DFT results

Q: What does PBEsol on r²SCAN geometries give for Pt in solid solution in Ni2Al3 (P-3m1, trigonal) (Δμ_i ≤ 0 and vacancy E_f ≥ 0 as the only bounds on the rich limits, no limits from other compounds) (remark: the same calculation in r2SCAN missed its lab check)?
A: The equilibrium activation energy of diffusion by Ni vacancies, from its most stable site (Ni-rich) is 4.60 eV and the equilibrium activation energy of diffusion by Ni vacancies, from its most stable site (Al-rich) is 3.04 eV.

Q: What does optB86b-vdW on r²SCAN geometries give for Bi in solid solution in Ni2Si (Pnma, orthorhombic) (Δμ_i ≤ 0 and vacancy E_f ≥ 0 as the only bounds on the rich limits, no limits from other compounds) (remark: the same calculation in r2SCAN missed its lab check; this route is in doubt)?
A: The equilibrium activation energy of diffusion by Ni vacancies, from its most stable site (Ni-rich) is 5.30 eV and the equilibrium activation energy of diffusion by Ni vacancies, from its most stable site (Si-rich) is 2.08 eV.

Q: What does optB86b-vdW on r²SCAN geometries give for Sc in solid solution in NiSi2 (Fm-3m, cubic) (Δμ_i ≤ 0 and vacancy E_f ≥ 0 as the only bounds on the rich limits, no limits from other compounds) (remark: the same calculation in r2SCAN missed its lab check; this route is in doubt)?
A: The equilibrium activation energy of diffusion by Ni vacancies, from its most stable site (Ni-rich) is 7.50 eV and the equilibrium activation energy of diffusion by Ni vacancies, from its most stable site (Si-rich) is 5.05 eV.